Calculations on an ordered monolayer of the alkyne C12H5F17 (R-C≡CH → RCC* + ½ H2, R = 1H,1H,2H,2H-perfluorodecyl) on bare Pt(111) (3.75 molecules per nm², 1 per cell) with BEEF-vdW on rev-vdW-DF2 geometries (remark: this kind of calculation missed its lab check; such changes were mostly too negative) yield a work function change upon coating of -0.29 eV.

Calculations on an ordered monolayer of the amine C8H19N (R-NH2 → RNH2*, R = octyl) on unmodified GaN (101̄0) surface (2.43 × 10¹⁴ molecules/cm², 2 per cell) with BEEF-vdW on rev-vdW-DF2 geometries (remark: this kind of calculation missed its lab check; such changes were mostly too negative; protons moved, so the layer isn't quite the equation's product) yield a coating-induced vacuum level shift without band bending of -0.78 eV.

Calculations on an ordered monolayer of the carboxylic acid C19H38O2 (R-COOH → RCOO* + ½ H2, R = octadecyl) on unmodified ZrN (100) surface (3.82 × 10¹⁴ molecules/cm², 2 per cell) with optB88-vdW on rev-vdW-DF2 geometries (remark: this kind of calculation missed its lab check; such changes were mostly too negative; noisy by about 0.05 eV) yield a work function change upon coating of 0.20 eV.

With rev-vdW-DF2, we obtain for an ordered monolayer of the carboxylic acid C9H18O2 (R-COOH → RCOO* + ½ H2, R = octyl) on unmodified NiAl (110) surface (3.46 × 10¹⁴ molecules/cm², 2 per cell) (remark: this kind of calculation missed its lab check; such changes were mostly too negative) a work function change upon coating of -1.59 eV.

With optB88-vdW on rev-vdW-DF2 geometries, we obtain for an ordered monolayer of the carboxylic acid C7H6O2 (R-COOH → RCOO* + ½ H2, R = phenyl) on bare Re(0001) (3.81 molecules per nm², 2 per cell) (remark: this kind of calculation missed its lab check; such changes were mostly too negative; noisy by about 0.05 eV; a ring has leant over, and binds through its carbons) a work function change upon coating of -1.44 eV.

Calculations on an ordered monolayer of the silanetriol C11H26O4Si (O-H* + R-Si(OH)3 → O-Si(OH)2R* + H2O, R = 11-hydroxyundecyl) on 4H-SiC(0001), with one OH on each top Si atom (3.49 molecules per nm², 2 per cell) with optB88-vdW on rev-vdW-DF2 geometries (remark: this kind of calculation missed its lab check; on the hexagonally stacked one of this polytype's two terraces; such changes were mostly too negative; the silanes aren't cross-linked; the uncoated slab has two close forms, which differ in work function) yield a coating-induced vacuum level shift without band bending of 1.36 eV.

Calculations on an ordered monolayer of the thiol C6HF5S (R-SH → RS* + H*, R = pentafluorophenyl, H* on a surface anion) on unmodified AlN (101̄0) surface (2.59 × 10¹⁴ molecules/cm², 2 per cell) with r2SCAN+rVV10 on rev-vdW-DF2 geometries (remark: this kind of calculation missed its lab check; such changes were mostly too negative) yield a coating-induced vacuum level shift without band bending of 0.48 eV.

With BEEF-vdW on rev-vdW-DF2 geometries, we obtain for an ordered monolayer of the carboxylic acid C13H26O2 (R-COOH → RCOO* + H*, R = dodecyl, H* on a surface anion) on bare rutile TiO2(110) (3.49 molecules per nm², 2 per cell) (remark: this kind of calculation missed its lab check; sensitive to the slab's thickness; such changes were mostly too negative) a coating-induced vacuum level shift without band bending of -1.19 eV.